Calculated properties

Task: estimate the DFT-r2SCAN result for Zr4P3S (space group R-3m).
Answer: nearest-neighbour bond length d(Zr–P) 2.56 Å and nearest-neighbour bond length d(Zr–S) 2.75 Å

Q: What does r²SCAN+rVV10 give for Ba6As2NSe (space group P21/c)?
A: The nearest-neighbour bond length d(Ba–N) is 2.74 Å, the nearest-neighbour bond length d(Ba–Se) is 3.17 Å and the nearest-neighbour bond length d(Ba–As) is 3.29 Å.

Task: estimate the DFT-r2SCAN result for CaCF (space group C2/m).
Answer: first-neighbor distance r(C–C) 1.25 Å and nearest-neighbour bond length d(Ca–F) 2.32 Å

Task: estimate the DFT-r2SCAN result for Y5Al4 (space group C2/m).
Answer: first-neighbor distance r(Al–Al) 2.63 Å and nearest-neighbour bond length d(Y–Al) 3.04 Å